Computed values

rev-vdW-DF2//r²SCAN+rVV10 gives the reaction MoCl5 → MoCl4* + Cl* at a full inhibitor layer of aniline (bound by aniline + OH* → C6H6N* + H2O; 2.3 per nm²) on hydroxylated monoclinic ZrO2(-111), with 4.5 bridging OH per nm² (1.33 nm² cell) (remark: not checked against measurements; an unconfirmed saddle; other bonds change too) a ΔETS (vs. separated reactants) of -1.49 eV, an activation energy Ea referenced to the adsorbed state of 0.01 eV and a transition-state energy difference between the inhibited and uninhibited surfaces (inhibited − uninhibited, each at its best site) of 0.98 eV.
transition-state theory on r²SCAN+rVV10 gives the reaction O-InMe2* + H → O-InMe(CH2)* + H2 (hydrogen abstraction by a radical; following O-H* + InMe3 → O-InMe2* + CH4; the grafted In is bonded to one O and one OH of the surface) on low-cristobalite SiO₂(101) carrying 4.9 single (Q³) SiOH groups per 100 Å² (calculated in a cell of 1.63 square nanometers) (remark: not checked against measurements) a decadic logarithm of the rate of passage over the barrier (s⁻¹ per empty site) starting from gas at 1 Torr and 100 °C of 3.9, a decadic logarithm of the rate of passage over the barrier (s⁻¹ per empty site) starting from gas at 1 Torr and 200 °C of 4.3, a decadic logarithm of the rate of passage over the barrier (s⁻¹ per empty site) starting from gas at 1 Torr and 300 °C of 4.6 and a decadic logarithm of the rate of passage over the barrier (s⁻¹ per empty site) starting from gas at 1 Torr and 400 °C of 4.8.
r2SCAN meta-GGA predicts that an In atom (bonded to 6 O; to 5 O without the defect; 2.70 Å from the defect) at interstitial H (charge -1; as a hydroxyl; nearest metals In at 2.7 Å, In at 2.8 Å, In at 2.9 Å, In at 3.0 Å and Zn at 3.1 Å) in In-Ga-Zn oxide (amorphous, 3:1:1 metal atomic ratio) (remark: such values missed their lab check, which had only other elements; a learned potential made the glass; metals trap two of the electrons, and in HSE06 such forms are almost never as stable as charge +1; includes a lasting rearrangement of the glass) has an indium-115 quadrupolar coupling C_Q of 199 MHz and an electric field gradient asymmetry parameter of 0.31.
r²SCAN+rVV10 gives polar orthorhombic (Pca21) Hf0.5Zr0.5O2 with uncompensated vacancies on 4.69% of the O sites (stress-free, one quasi-random Hf16Zr16O61 cell) an average volume per cation of 33.28 Å³ and a mean polar off-site displacement of the anion sublattice from fluorite of 0.314 Å.
rev-vdW-DF2//r²SCAN+rVV10 gives the reaction N-WF5* + NH3 → N-WF4(NH2)* + HF (co-reactant's ligand exchange; following N-H* + WF6 → N-WF5* + HF; the grafted W is bonded to one N of the surface; one surface proton has also moved) on β-Si₃N₄(0001) with 6.0 surface NH₂ and 6.0 surface NH species per square nanometre (cell cross-section 1.50 nm² parallel to the surface) (remark: r2SCAN+rVV10 missed its lab check on barriers) an Ea (relative to the adsorbed state) of 0.74 eV, a relative energy of the transition state (zero = separated reactants) of 0.36 eV, a reverse reaction barrier relative to the adsorbed product state of 0.24 eV and an overall energy barrier including desorption (largest rise from any state to a later one) of 1.03 eV.
HISS predicts that an O vacancy with added S near the interface of amorphous SiO2 on amorphous InGaZnO4 (model 2) (2.3 Å into the amorphous InGaZnO4 from interface 1) (remark: one site in one model; the defect moves or rebonds away from this site; an unsure charge correction; a lower structure may be missing; not checked against measurements) has an energy gain on capture of a free S atom (positive if bound), Fermi level at the a-InGaZnO₄ conduction band minimum of 3.89 eV.
HSE06 hybrid DFT predicts that Li₃Au in Fm3̄m (relaxed using the r2SCAN functional) (remark: the lattice has imaginary phonons at 295 K in one or more functionals) has a ⟨vF⟩ of 10.2 ×10⁵ m/s.
r²SCAN ΔSCF on r²SCAN+rVV10 geometries gives a surface Si atom (bonded to F and 3 Si, and to N of the adsorbate; 1.3 Å below the adsorbate-free surface's top heavy atom) beside intact adsorbed N2H4 on F-terminated Si(100)-(2×1) (one F per dimer atom) (adsorption density 0.85 nm⁻²) a Si 2p3/2 binding energy (referenced to the vacuum level of the adsorbate-free surface, calibrated to one measured line) of 106.90 eV, a Si 2p3/2 core-level shift with respect to the substrate line of 1.35 eV, an initial-state component of the Si 2p3/2 binding energy shift with respect to the substrate line of 0.95 eV and a final-state component of the Si 2p3/2 CLS (referenced to the substrate line) of 0.40 eV.